Task: estimate the r²SCAN+rVV10 result for Fe-site Cr (Cr_{Fe}) in ZrFe₃B₂ (P6/mmm) (sublattice concentration 1/18) (remark: doubtful: it includes the strain energy of another functional's geometry).
Answer: substitution energy 0.14 eV

Task: estimate the r2SCAN result for As-site Si (Si_{As}) (9-fold site) in ScRh₆As₄ (P6̄m2) (sublattice concentration 1/12).
Answer: substitution energy -1.16 eV

Task: estimate the r2SCAN result for Sb-site Se (Se_{Sb}) (site 1 of 2) in In₂AsSb (P1) (sublattice concentration 1/8) (remark: doubtful).
Answer: substitution energy -0.36 eV

Task: estimate the r2SCAN result for Sr-site Eu (Eu_{Sr}) (14-fold site) in Sr₅Bi₃ (P6₃/mcm) (sublattice concentration 1/20) (remark: doubtful: the cells may be in different spin or electronic states, so their differences needn't come from the stated change).
Answer: substitution energy -0.42 eV